First-principles data

compound & symmetry & system & functional & formation enthalpy [eV/atom] & lab value \\
\hline
tetragonal AlTlAs2 & I-42d & - & DFT (r2SCAN) & -0.3 & - \\
tetragonal MnZr10Sb5 & I422 & - & DFT (r2SCAN) & -0.7 & - \\
tetragonal BeCdSe2 & I-42d & - & r2SCAN+rVV10 & -0.8 & - \\
PbCu12Be5Ge6Se24 & C2 & - & hybrid DFT (HSE06) & -0.4 & - \\
Zr2Ir4ZnAl & I4/mmm & - & DFT (r2SCAN) & -0.8 & - \\
monoclinic Bi3SbTe6 & P2_1/m & - & r2SCAN+rVV10 & -0.2 & - \\
orthorhombic Nb12TaNaO33 & Pmmm & - & DFT (r2SCAN) & -2.9 & - \\
rhombohedral MoB4 & R-3m & - & DFT (r2SCAN) & -0.2 & - \\
orthorhombic SnMgS2 & Cmc2_1 & - & HSE06+D3 & -1.0 & - \\
tetragonal Bi8Ag7RbF32 & P4/mmm & - & r2SCAN0 & -2.2 & - \\
tetragonal Hg2CuPCl2 & I4_1/amd & - & hybrid DFT (HSE06) & -0.5 & - \\
WC-type TaN & - & no spin & DFT (r2SCAN) & -1.3 & TaN (hexagonal): formation enthalpy -251 kJ/mol (298 K) \\
tetragonal Co8Ca7N8 & P-4m2 & - & DFT (r2SCAN) & -0.6 & - \\
tetradymite Bi2Te2S & - & - & r2SCAN+rVV10 & -0.3 & - \\
orthorhombic AlPdF7 & C222_1 & - & DFT (r2SCAN) & -2.4 & - \\
NiPt3Si4 & Pm & - & DFT (r2SCAN) & -0.6 & - \\
monoclinic Cs5Rb10Cu15SbO40As9 & Cm & - & DFT (r2SCAN) & -1.4 & - \\
monoclinic Hf5Y2La3N10 & C2/m & - & DFT (r2SCAN) & -1.8 & - \\
tetragonal Rh2RuSi4 & I4_122 & - & DFT (r2SCAN) & -0.6 & - \\
perovskite-type YRh3B & Pm-3m & - & DFT (r2SCAN) & -0.8 & - \\
orthorhombic RhMg6 & Cmcm & - & DFT (r2SCAN) & -0.2 & - \\
VPt2N & R3m & - & DFT (r2SCAN) & -0.6 & - \\
hexagonal NbYN2 & P6_3/mmc & - & DFT (r2SCAN) & -1.6 & - \\
hexagonal NbScN2 & P6_3/mmc & - & DFT (r2SCAN) & -1.9 & - \\